DFT results

crystal & case & functional & remark & result \\
\hline
V_O plus 2 N replacing 2 neighboring O, near the a-Al$_2$O$_3$/a-InGaZnO$_4$ heterointerface & 1.2 Å into the amorphous Al2O3 from interface 1 & HISS & one site in one model; a metastable level in HSE06; includes a wider rearrangement of the stack; the same calculation in HSE06 missed its lab check & Fermi level above the amorphous InGaZnO$_4$ VBM at which charge states +1 and 0 have equal formation energy 2.24 eV \\
V_O with added N near the a-SiO$_2$/a-InGaZnO$_4$ interface (model 2) & 1.3 Å into the amorphous InGaZnO4 from interface 2 & TASK & one site in one model; a metastable level in HSE06; the glass itself may hold the carrier; includes a wider rearrangement of the stack; the same calculation in HSE06 missed its lab check & Fermi level above the amorphous InGaZnO$_4$ VBM at which charge states 0 and -1 have equal formation energy 0.82 eV \\
oxygen interstitial near the heterointerface of an amorphous HfO$_2$ film on amorphous InGaZnO$_4$ & 3.9 Å into the amorphous HfO2 from interface 1, bonded to 3 Hf + 1 O at charge +2, bonded to 3 Hf at charge -2 & r²SCAN & one site in one model; one charge is only metastable; the glass itself may hold the carrier; not converged with the cell's size; the same calculation in HSE06 missed its lab check & Fermi level above the amorphous InGaZnO$_4$ VBM at which charge states +2 and +1 have equal formation energy 0.12 eV; Fermi level above the amorphous InGaZnO$_4$ VBM at which charge states 0 and -1 have equal formation energy 1.73 eV \\